CsGaGeBrCl₅ (P1) / DFT (PBEsol) / lowest optical-branch frequency at the BZ center (negative for an imaginary mode): 29.25 1/cm / ⟨ε∞⟩: 3.237 / directionally averaged long-wavelength refractive index: 1.799
CaMnSn (P4/nmm), on the lattice of CaRhSn / DFT (PBEsol) / lowest optical-branch frequency at the BZ center (negative for an imaginary mode): 65.12 1/cm
Y₃O₄I (P4/mmm) / DFT (PBEsol) / lowest optical-branch frequency at the BZ center (negative for an imaginary mode): 18.62 1/cm
γ-TiCu (P4/nmm), +4.5% shear strain between [100] and [001] / HISS / lowest optical-branch frequency at the BZ center (negative for an imaginary mode): 177.2 1/cm